Formula, Symmetry, Functional, Mean hole mass [mₑ], experiment
monoclinic BeNa2SiSe4, "C2/c, no. 15", "r2SCAN, averaged at 300 K, over all directions", 1.14, -
Ca6HgI12, R-3, "r2SCAN, without spin-orbit coupling, averaged at 300 K, over all directions", 12.47, -
orthorhombic TbCsTeCl2, "Pnma, no. 62", "r2SCAN+rVV10, without spin-orbit coupling, averaged at 300 K, over all directions", 0.86, -
rutile GeO2, P42/mnm, "r2SCAN+rVV10, averaged at 300 K", 1.37, -
trigonal PrCs2Te2Br, "P-3m1, no. 164", "r2SCAN+rVV10, without spin-orbit coupling, averaged at 300 K, over all directions", 0.73, -
14H-SiC, "P3m1, no. 156", "r2SCAN, averaged at 300 K, over all directions", 1.47, "SiC (α, hexagonal, P63mc): hole mass 1 m_e"
orthorhombic VInI3, "Cmcm, no. 63", "r2SCAN+U, without spin-orbit coupling, averaged at 300 K, over all directions", 3.08, -
monoclinic Zn2SbB3O9, "C2/c, no. 15", "r2SCAN+rVV10, averaged at 300 K", 3.96, -
Be6HgH12, R-3, "r2SCAN+rVV10, without spin-orbit coupling, averaged at 300 K, over all directions", 3.03, -
LaBiAl2O6, Cmc21, "r2SCAN, averaged at 300 K, over all directions", 1.73, -
tetragonal AlGeSbO6, "P4_2nm, no. 102", "r2SCAN+rVV10, averaged at 300 K", 1.38, -
monoclinic Al3GaN4, "Cm, no. 8", "r2SCAN+rVV10, averaged at 300 K", 1.26, -
rhombohedral TlGa3B4O12, "R-3c, no. 167", "r2SCAN+rVV10, averaged at 300 K", 3.07, -
trigonal Cs3KTe2O6, "P-3, no. 147", "r2SCAN+rVV10, without spin-orbit coupling, averaged at 300 K, over all directions", 2.52, -
rhombohedral AlNaS2, "R-3m, no. 166", "r2SCAN+rVV10, without spin-orbit coupling, averaged at 300 K, over all directions", 1.17, -
tetragonal HfSr2GeO6, "I4/m, no. 87", "r2SCAN, averaged at 300 K, over all directions", 1.82, -
rhombohedral Sr3As2S6, "R3c, no. 161", "r2SCAN, without spin-orbit coupling, averaged at 300 K, over all directions", 1.82, -
cubic MgS, "F-43m, no. 216", "r2SCAN, averaged at 300 K, over all directions", 1.58, -
Cs2AgYF6, Fm-3m, "r2SCAN+rVV10, without spin-orbit coupling, averaged at 300 K, over all directions", 4.27, -
orthorhombic ScNi2Sr2O4Cl2F, "Cmcm, no. 63", "r2SCAN+rVV10, without spin-orbit coupling, averaged at 300 K, over all directions", 2.80, -
hexagonal DyO3H3, -, "r2SCAN+rVV10, averaged at 300 K", 1.23, -
tetragonal Ga2MgSiN4, "I-42m, no. 121", "r2SCAN, averaged at 300 K, over all directions", 1.24, -
rhombohedral AgY3SiSe7, "R3, no. 146", "r2SCAN+rVV10, without spin-orbit coupling, averaged at 300 K, over all directions", 1.18, -
orthorhombic NbKO3, "Amm2, no. 38", "r2SCAN, without spin-orbit coupling, averaged at 300 K, over all directions", 1.89, -